DFT results

compound; system; theory; quadrupole coupling eQVzz/h of ⁶⁹Ga [MHz]; net spin on the atom (in its Voronoi cell) [electrons]
alpha-gallium mononitride; Fe_Ga-B_Ga pair, charge 0, spin 5/2, about C1 symmetry, nucleus: Ga with 4 N at 1.95 to 1.96 Å, 3.24 Å from the atom with the most spin; DD-PBE0 on HSE06 geometries; -2.23; 0.009